Calculated properties

| compound | case | method | remark | defect charge q stable over the whole GaN bandgap [e] |
|---|---|---|---|---|
| near-interface V_O, SiO₂ on the polar faces of GaN | 2.7 Å into amorphous SiO₂ from interface 2 (N face, (0001̄), of GaN), site bonded to 2 Si | HSE | one site in one model; shallow levels aren't counted | 2 |
| Si dangling bond (backed by three N) with added OH near the interface of Si3N4 on the polar faces of GaN | N-face (0001̄) GaN/a-Si₃N₄ interface 2, 1.0 Å into the Si₃N₄ | r²SCAN | one site in one model; shallow levels aren't counted; a lower structure may be missing | 0.00 |